Calculated properties

At the hybrid DFT (HSE06) level, tetragonal Cl2Li4O [I4/mmm] shows a computed energy gap of 6.67 eV.
According to hybrid DFT (HSE06), tetragonal AgN2P [I-42d] has a computed energy gap of 3.37 eV.